First-principles data

| Crystal | Space group | Case | Theory | Remark | vF (Fermi-surface average) [×10⁵ m/s] |
|---|---|---|---|---|---|
| SrCuP | P63/mmc | crystal structure from r2SCAN | DFT (PBEsol) | it has a gap, or nearly one, in some functional, so may be no metal | 3.81 |
| Ni6Si2B | P-62m | crystal structure from r2SCAN | DFT (PBEsol) | - | 4.04 |
| Y3ReB7 | Cmcm | at the r2SCAN equilibrium geometry, lattice constants ordered a < c < b | DFT (PBEsol) | - | 2.37 |
| AuBe5 | F-43m | crystal structure from r2SCAN | r2SCAN meta-GGA | - | 9.26 |
| CrB-type SrGe | Cmcm | r2SCAN structure, axes c < a < b | HSE06 hybrid DFT | - | 6.32 |
| PdPb2 | I4/mcm | crystal structure from r2SCAN | LAK | - | 8.54 |
| YNiP | P63/mmc | r2SCAN structure | r2SCAN + spin-orbit coupling | - | 4.38 |
| Ta5B6 | Cmmm | r2SCAN structure, axes a < c < b | LAK | - | 7.40 |
| A15 Nb3Ga | Pm-3n | crystal structure from r2SCAN | r2SCAN meta-GGA | the lattice has imaginary phonons at 295 K in one or more functionals | 3.27 |
| NbPtSi | Pnma | r2SCAN structure, axes b < a < c | r2SCAN + spin-orbit coupling | - | 3.01 |
| LaAu2 | P6/mmm | crystal structure from r2SCAN | r2SCAN + spin-orbit coupling | the lattice has imaginary phonons at 295 K in one or more functionals | 5.96 |
| YPdIn | P-62m | r2SCAN structure | r2SCAN + spin-orbit coupling | - | 4.62 |